Simulation summary

Sc₄GeAsTe₂ in No. 10, Al_As, sublattice concentration 1/4 by PET-MAD-S 1.6 (machine-learned potential) -> energy of substitution 3.64 eV
YScIn₂N₄ in No. 12, Hf_Sc, sublattice concentration 1/4 by GGA-PBEsol -> energy of substitution 0.21 eV
Ge₅Si₂ in No. 8, As_Si (site 3 of 4), sublattice concentration 1/12 by HSE (remark: doubtful: it includes the strain energy of another functional's geometry) -> energy of substitution 0.67 eV
orthorhombic MnAl₆, Ag_Mn, sublattice concentration 1/6 by rMS-RPBEl (remark: doubtful: it includes the strain energy of another functional's geometry) -> energy of substitution 1.52 eV
Ti₂Ag in No. 139, Ru_Ag, sublattice concentration 1/9 by r²SCAN -> energy of substitution -0.68 eV
M'-type yttrium tantalate, Na_Y, sublattice concentration 1/4 by r²SCAN+rVV10 -> energy of substitution 10.33 eV
monoclinic zinc diphosphide, Ni_P (site 3 of 4), sublattice concentration 1/16 by r²SCAN -> energy of substitution 2.31 eV
ilmenite-type zinc metasilicate in No. 148, Ge_Zn, sublattice concentration 1/8 by r²SCAN -> energy of substitution 2.90 eV
cubic palladium diselenide, vanadium-for-palladium substitution, sublattice concentration 1/8 by HSE -> energy of substitution -0.74 eV
Zr₅In in No. 189, Mo_Zr (next to 2 In and 10 Zr), sublattice concentration 1/30 by HSE -> energy of substitution 1.02 eV
Cu₁₁Ga₃ in No. 6, Cd_Ga (site 1 of 2), sublattice concentration 1/6 by OFR2 (remark: doubtful: it includes the strain energy of another functional's geometry) -> energy of substitution 0.77 eV
La₉AlSn₂ in No. 123, Sb_Sn, sublattice concentration 1/4 by vdW-DF3-opt1 (remark: doubtful: it includes the strain energy of another functional's geometry) -> energy of substitution -0.54 eV
α-Ti in P63/mmc, Pd substituting for Ti, 1 in 36 by r²SCAN+rVV10 -> energy of substitution -0.75 eV
Mo₅CrC₆ in No. 44, P_C (next to 1 Cr and 5 Mo), sublattice concentration 1/12 by HSE -> energy of substitution 0.58 eV
MgTiRh₄Zn₂ in No. 123, Al_Zn (site 1 of 2), sublattice concentration 1/8 by HSE -> energy of substitution -1.96 eV
SrSn4 in C2/c, Sb substituting for Sn (11-fold site), 1 in 24 by mBEEF (remark: doubtful: it includes the strain energy of another functional's geometry) -> energy of substitution -0.05 eV
Ti5RuFe4 in P4/mmm, Nb substituting for Ti (site 1 of 3), 1 in 20 by MS-B86bl (remark: doubtful: it includes the strain energy of another functional's geometry) -> energy of substitution 0.85 eV
Hf₅Ir₃ in No. 193, Sc_Hf (8-fold site), sublattice concentration 1/20 by r²SCAN -> energy of substitution -0.11 eV
kesterite copper zinc tin sulfide, Be_Zn, sublattice concentration 1/4 by HSE (remark: doubtful: it includes the strain energy of another functional's geometry) -> energy of substitution -0.27 eV
stannite-type Cu₂HgSiTe₄, Ag_Hg, sublattice concentration 1/5 by PET-OMat-S (machine-learned potential) -> energy of substitution -0.06 eV
AgIn3P2Te2 in P-4m2, Si substituting for P, 1 in 8 by r²SCAN -> energy of substitution 1.31 eV
In₂Ga₅P₃Sb₄ in No. 1, Si_Ga (site 3 of 5), sublattice concentration 1/15 by SOGGA (remark: doubtful: it includes the strain energy of another functional's geometry) -> energy of substitution 1.06 eV
MgCdIn4O8 in C2/m, Ti substituting for In (6-fold site), 1 in 8 by r²SCAN+SOC (remark: doubtful: it includes the strain energy of another functional's geometry) -> energy of substitution -3.38 eV
WZnAl₂ in No. 139, Ge_Al, sublattice concentration 1/18 by DFT-LDA (remark: doubtful: it includes the strain energy of another functional's geometry) -> energy of substitution 0.65 eV